According to LDA, wurtzite ZnO with yttrium substituted on 4.17% of cation sites and a compensating cation-vacancy concentration of 2.08% of cation sites (fully relaxed Zn45Y2O48 supercell, one special quasi-random structure) (remark: not checked against measurements) has a piezoelectrically stiffened longitudinal sound velocity along the c axis of 6.43 km/s.
At the HSE06 ΔSCF on r2SCAN+rVV10 geometries level, a surface N atom (bonded to H and Si, and to W of the adsorbate; level with the adsorbate-free surface's top heavy atom) beside reacted WF6 (split into F5W (on N) and F (on Si)) on a-Si3N4 with 4.3 F/nm² and 4.3 NH/nm² (0.86 nm⁻² coverage) (remark: its lab check passed, but had no case like this; one small patch, and a learned potential made the glass; the surface is metastable, as it has a lower form; other products may be lower) shows a N 1s binding energy (referenced to the vacuum level of the adsorbate-free surface, calibrated to one measured line) of 403.64 eV and a XPS chemical shift of N 1s from the substrate component of 0.73 eV.